Calculated properties

At the r2SCAN level, Ba2Sb2O5 (space group P21/c, no. 14) shows a cell parameter a of 7.210 Å, a cell length b of 7.576 Å, a cell length c of 5.920 Å, a mass density of 6.176 g/cm^3, an average nearest-neighbor distance of 2.127 Å and an angle between the a and c axes of the conventional cell of 95.93 °.
According to PBEsol, Cs2MgH2F2 (space group I4/mmm, no. 139) (-1.5% uniaxial strain along [001]) has a cell parameter a of 4.219 Å, a cell length c of 14.40 Å, a mass density of 4.278 g/cm^3, an average nearest-neighbor distance of 2.288 Å, a minimum distance from Mg to its nearest neighbors of 1.941 Å and a largest Mg–ligand distance in the first coordination shell of 2.109 Å.